{"formula": "orthorhombic Cs2NaGaP2", "sg": "Ibam", "xc": "r²SCAN", "E_form [eV atom⁻¹]": -0.60}
{"formula": "zinc-blende BP", "sg": "F-43m", "case": "Si_P", "xc": "the study of a defect (r²SCAN, against HSE06's band edges)", "mid-gap defect formation energy in the most favourable chemical-potential limit [eV]": 0.77}
{"formula": "BaZn5", "sg": "Cmcm", "xc": "r²SCAN+rVV10", "E_form [eV atom⁻¹]": -0.26}
{"formula": "monoclinic Bi24MoSb7Te48", "sg": "Cm", "xc": "HSE", "calculated E_gap [eV]": 0.94}